First-principles data

crystal & system & method & remark & result \\
\hline
gaseous SiEtCl & name: chloro(ethyl)silicon & CCSD(T)//ωB97X-D3(BJ) & not checked against measurements & vertical ionization energy 8.86 eV; adiabatic ionization energy 8.44 eV; vertical electron affinity 0.68 eV; anion vertical detachment energy 1.07 eV \\
gaseous Ga(NMe3) & name: (trimethylamine)gallium & B2GP-PLYP-D3(BJ)//ωB97X-D3(BJ) & not checked against measurements & vertical ionization energy 4.71 eV; adiabatic ionization energy 4.64 eV \\
gaseous IrHCl & name: chlorohydridoiridium & CCSD(T)//ωB97X-D3(BJ) & not checked against measurements & vertical ionization energy 9.13 eV; adiabatic ionization energy 9.03 eV; adiabatic electron affinity 2.72 eV; anion vertical detachment energy 3.07 eV \\
gaseous AsHBr & name: bromohydridoarsenic & PBE0-D3(BJ)//ωB97X-D3(BJ) & not checked against measurements & vertical ionization energy 8.89 eV; adiabatic ionization energy 8.81 eV; vertical electron affinity 1.40 eV; adiabatic electron affinity 1.52 eV; anion vertical detachment energy 1.60 eV \\